Computed values

amorphous phase of In-Ga-Zn-O with 1:4:1 cation stoichiometry, In atom (bonded to 5 O; 3.41 Å from the defect) at interstitial H (charge +1; as a hydroxyl; nearest metals Ga at 2.4 Å, In at 2.7 Å, Ga at 3.0 Å, Zn at 3.1 Å and Ga at 3.4 Å); r2SCAN (remark: not checked against measurements; a learned potential made the glass; without the cell's charged background, about 0.2 eV higher per unit of positive charge; with the core hole its sign may differ); initial-state In 1s core-level shift (CLS) from the mean In binding energy in the defect-free film: -0.15 eV; In 1s BE shift (initial state only, same atom, defective minus pristine): 0.18 eV
(0001) face of beta-Si3N4 carrying 6.0 NH2 sites and 6.0 NH sites per nm², band of the bend of NH bonded to two Si (the 3rd highest in wavenumber of 3 such; one mode per cell) at the reacting site after the step N-H* + Si(nPr)Cl3 → N-Si(nPr)Cl2* + HCl, lateral cell size 1.5 nm²; PBEsol (remark: not checked against measurements; the product may have lower forms; rough, from few k-points); IR intensity per cell summed over both in-plane directions: 110 km/mol
added Sb atom in a-MoN, initial guess: largest voids, structure relaxed, mean across sites; r2SCAN (remark: this method missed its lab check; a learned potential made the glass; some hops end in hardly any well; an estimate, as the glass settled further at some sites; single hops understate the barrier to diffusion); solution energy at the easiest hop's saddle against bulk Sb: 4.29 eV
gas-phase ion-pair formation e⁻ + ScCp2(SH) → ScCp2⁺ + SH⁻ + e⁻; r2SCAN-D4//ωB97X-D3(BJ) (remark: not checked against measurements); thermochemical onset at 0 K: 6.80 eV
oxidation of the Si-C bond in Si(OH)2F-CH3 (a low-k organosilicate cluster model) by peroxyacetic acid in aqueous solution, multistep oxidation in 1 M etchant with 3 extra explicit solvent waters; ωB97M-V/SMD//B3LYP-D4 (remark: this method missed its lab check; B3LYP-D4 and ωB97M-V disagree, so the saddle may be misplaced; probably too high, as this functional overestimates saddles with a long O-O bond); maximum Gibbs energy rise from the reactants or any minimum to a later transition state at 25 °C: 152.1 kJ mol⁻¹; log10(k_Eyring/s⁻¹) per bond at 25 °C with 1 mol/L etchant: -13.8; log_10 of the per-bond second-order Eyring rate constant (M⁻¹ s⁻¹) at 25 °C in the dilute limit: -13.8
the aqueous cleavage of the Si-Si bond of SiH(SiH3)2-SiH3 (a cluster model of silicon) by water, 6 further explicit waters, in pure water, associative path; LC-ωPBE-D3(BJ)/SMD//B3LYP-D4 (remark: this method missed its lab check; the change with temperature is unreliable); lg(k/s⁻¹) per bond from Eyring theory in pure H2O at 80 °C: -10.8; lg(k/s⁻¹) per bond from Eyring theory in pure H2O at 160 °C: -8.1
defect complex of an oxygen vacancy and an added hydrogen atom near the a-Hf0.5Zr0.5O2/a-SiO2 heterointerface, z = 0.3 Å into amorphous Hf0.5Zr0.5O2, with z = 0 at interface 1; r2SCAN (remark: one site in one model; a lower structure may be missing; the passivant doesn't stay bonded at the defect; includes a wider rearrangement of the stack; not checked against measurements); binding energy with respect to atomic H (positive = exothermic binding), q = +2 → +2: 0.26 eV; Eb(H) at EF = EV of a-Hf0.5Zr0.5O2 (vs. free H atom, Eb > 0 means bound): 4.38 eV
amorphous Ga-Zn oxide (Ga:Zn = 1:1), O atom (bonded to 2 Ga and 2 Zn; 2.88 Å from the defect) at an O vacancy (charge 0; the missing O was bonded to 2 Ga and 1 Zn; nearest metals Ga at 1.5 Å, Ga at 1.7 Å, Zn at 2.5 Å, Ga at 3.5 Å and Ga at 3.8 Å); LAK on r2SCAN geometries (remark: such values missed their lab check; a learned potential made the glass); ¹⁷O C_Q: 2.44 MHz
otherwise H-covered Ge0.875Sn0.125(001)-2×1, strained to the lattice of Ge (−1.9%), reaction SiH2Cl2(g) → SiH2Cl* + Cl* (dissociative adsorption) at the two atoms of one dimer (bare Ge and bare Ge), 2.56 nm² cell; r2SCAN+rVV10 (remark: one random arrangement of the alloy); R(Si-Ge) in the transition-state geometry, new bond: 2.85 angstrom; R(Cl-Ge) in the transition-state geometry, new bond: 2.52 angstrom; transition-state interatomic distance of the Si–Cl bond broken in the reaction: 2.21 angstrom; lower bound on the TS imaginary frequency: 102 cm⁻¹
c-boron nitride, complex of magnesium incorporated on the boron sublattice and carbon incorporated on the nitrogen sublattice, charge +1, spin 1/2, about C1 symmetry, nucleus: N with 4 B at 1.55 to 1.57 Å, 2.39 Å from the atom with the most spin; HSE06 (remark: probably depends on the cell's size); Np↑ − Np↓ in the atom's PAW sphere: 0.050 electrons
amorphous phase of In-Ga-Zn-O with 2:1:2 cation stoichiometry, O atom (bonded to 3 In; 3.53 Å from the defect) at an O vacancy (charge 0; the missing O was bonded to 2 In, 1 Ga and 1 Zn; nearest metals Zn at 1.5 Å, Ga at 1.6 Å, In at 2.7 Å, In at 2.7 Å and Zn at 3.2 Å); LAK on r2SCAN geometries (remark: such values missed their lab check; a learned potential made the glass); ¹⁷O C_Q: 3.57 MHz
bare AlN(10-10) surface, Co atom (in C12H10Co2O6; bonded to 6 C) of reacted dicobalt hexacarbonyl tert-butylacetylene (rearranged), coverage 0.59 × 10¹⁴ cm⁻²; r2SCAN on r2SCAN+rVV10 geometries (remark: other products may be lower); ground-state QTAIM charge of Co: 0.67 e
monoclinic zirconium dioxide in P21/c, complex of hafnium incorporated on the zirconium sublattice and carbon incorporated on the oxygen sublattice, charge +3, spin 1/2, on the O site with 3 Zr at a mean 2.09 Å, about C1 symmetry, nucleus: O with 3 Zr at 2.14 to 2.20 Å and 1 Hf at 2.30 Å, 2.54 Å from the atom with the most spin; r2SCAN on HSE06 geometries; CQ(¹⁷O): -1.02 MHz; site spin magnetisation (Voronoi-cell integration): 0.024 electrons
4H-silicon carbide in P63mc, complex of chlorine incorporated on the carbon sublattice and beryllium incorporated on the silicon sublattice, C_h–Si_k site pair, total magnetization 1 μ_B (q = 0) and 0 μ_B (q = -1); DD-r2SCAN (remark: depends on the cell's size); mass-weighted displacement ΔQ between charge states 0 and -1: 1.02 amu^½ Å; largest atomic displacement between the 0 and -1 charge states: 0.13 angstrom
α-aluminum oxide in R-3c, rhenium incorporated on the aluminum sublattice, charge +2, spin 1, about C1 symmetry, nucleus: O with 3 Al at 1.88 to 2.05 Å and 1 Re at 1.95 Å, 1.95 Å from the atom with the most spin; HSE06; ¹⁷O principal hyperfine coupling constant (smallest in magnitude): -7.00 MHz; ¹⁷O HFC principal value Aii (second largest in magnitude): 7.42 MHz; ¹⁷O principal hyperfine coupling constant (largest in magnitude): -10.1 MHz; core spin-polarisation contribution to A_iso(¹⁷O): 6.78 MHz
gas-phase reaction Ir(NH2)F5 + NH3 → Ir(NH2)2F4 + HF; r2SCAN-D4//ωB97X-D3(BJ) (remark: the same calculation in ωB97M-V missed its lab check on transition metals' reaction enthalpies; strong spin-orbit coupling is left out); ΔHr(T = 298 K): -49.4 kJ mol⁻¹
V_O near the HfO2/Ge(001) interface, 0.4 Å into the amorphous HfO2 from interface 1, the upper (001) face of Ge against HfO2, at a site bonded to 2 Ge + 1 Hf, Fermi level at the VBM of Ge, against O2 molecules; HSE06 (remark: one site in one model; not checked against measurements); E^f (q = 0): 3.07 eV; E^f (q = -2): 4.68 eV
Ta4N5 in I4/m, bismuth incorporated on the nitrogen sublattice, most stable of the symmetry-inequivalent sites; r2SCAN (remark: not checked against measurements); solution energy of Bi relative to bulk Bi and N2: 9.29 eV
(2×1)-reconstructed Si(100) surface with one Si–NH2 and one Si–H per dimer, all Si–NH2 on the same side of the row, O atom (in C5H2F6O2; bonded to C, and to Si of the surface; accepting an H bond from O) of reacted hexafluoroacetylacetone (enol) (inserted into a surface Si-Si bond), coverage 0.85 × 10¹⁴ cm⁻²; r2SCAN ΔSCF on r2SCAN+rVV10 geometries (remark: not checked against measurements; other products may be lower); core-level O 1s binding-energy shift relative to O bonded to C in gaseous Hhfac: -2.50 eV; initial-state part of the O 1s shift (relative to O bonded to C in gaseous Hhfac): -0.73 eV; final-state part of the O 1s core-level shift relative to O bonded to C in gas-phase Hhfac: -1.77 eV
C on Si's site near the interface of nitrided SiO2 on the polar faces of 4H-SiC, 0.9 Å into the amorphous SiO2 from interface 2, the C face, (000-1), of 4H-SiC against nitrided SiO2, at a site bonded to 1 C + 3 O, Fermi level at the VBM of 4H-SiC, against graphite and Si; HISS (remark: one site in one model; includes a wider rearrangement of the stack; not converged with the cell's size; not checked against measurements); E^f (q = +2): 5.12 eV
short-circuited Pd(111)/ZrO2(111)/Pd(111) capacitor with the film in the ferroelectric Pca2_1 phase, 6 cation layers thick, fcc Pd strained to match the film, abrupt interfaces, single domain, polarization referenced to cubic fluorite; spin-polarized r2SCAN+rVV10 on geometries relaxed without spin (remark: the same calculation in HSE06 missed its lab check); electron Schottky barrier height with polarization pointing away from the interface: 2.14 eV; Φn (P pointing toward the interface): 1.98 eV; depth of the valence-band maximum below the electrode Fermi level (P away from the interface): 2.25 eV; hole Schottky barrier height with polarization pointing toward the interface: 2.41 eV
a shorted capacitor of polar (Pca21) Hf0.5Zr0.5O2 (111) between Ir(111) electrodes, 6 cation planes thick, ordered alloy, fcc Ir strained to fit the film, abrupt single-domain model, polarization counted from cubic fluorite, with 1 O added for each outermost cation at its top interface; PBEsol with a finer k-mesh on r2SCAN+rVV10 geometries (remark: not checked against measurements); net energy change on reversing the polarization from down to up: -1.05 J/m2
alpha-quartz silica, complex of tin incorporated on the silicon sublattice and phosphorus incorporated on the silicon sublattice, charge 0, spin 1/2, about C1 symmetry, nucleus: O with 1 Si at 1.60 Å and 1 Sn at 2.02 Å, 2.02 Å from the atom with the most spin; DD-PBE0 on HSE06 geometries; isotropic hyperfine interaction with the oxygen-17 nucleus: -97.9 MHz; anisotropic part b of the ¹⁷O hyperfine interaction (A∥ = a_iso + 2b): -31.5 MHz; CQ(¹⁷O): 4.08 MHz; site spin magnetisation (Voronoi-cell integration): 0.180 electrons
the gas-phase ligand exchange RuH2Cl2 + SiH4 → RuH3Cl + SiH3Cl; ωB97X-D3(BJ); Si-Cl distance (new bond, second product): 2.05 angstrom; Mayer bond order (MBO) of the newly formed Si–Cl bond in the second product: 1.13; Si Hirshfeld charge (product 2): 0.34 e